Computed values

ordered AlSb0.125As0.875 (space group F-43m), O_Sb, ordered phase of the alloy
functional: r2SCAN
remark: this charge state isn't settled
distance between O and its nearest neighbor Al in the 0 charge state: 1.90 Å
magnitude of the O displacement from its lattice site for defect charge 0: 0.66 Å
distance between O and its nearest neighbor Al in the -1 charge state: 1.85 Å
magnitude of the O displacement from its lattice site for defect charge -1: 0.85 Å